ScAl3O6 [Cm] was studied in CHGNet 0.3.0+D3(BJ) (machine-learned potential), where its V/N equals 9.7 Å^3/atom.
low cristobalite (silica) (biaxially strained by +3.6% in the (001) plane, cell otherwise fixed) was studied in r2SCAN meta-GGA, where its calculated band gap E_g equals 6.02 eV. In the lab, unstrained SiO2 (amorphous) shows a band gap of 9.3 eV (photoconductivity).
AlB2-type yttrium diboride [P6/mmm] (biaxially strained by +2% in the (0001) plane, cell otherwise fixed) was studied in r2SCAN meta-GGA, where its min. optical phonon freq. at Γ (imag. as negative) equals 334.6 cm^-1.
Ru [Fm-3m] was studied in DFT (PBE), where its D_calc equals 12.14 g/cm³, its mean distance to the closest neighbouring atom equals 2.694 Å, its lattice parameter along the a axis equals 3.810 Å and its average distance from the Ru site to its 12 nearest neighbors equals 2.694 Å. Measurements on Ru (hcp, P63/mmc) find a density of 12.37 g/cm³.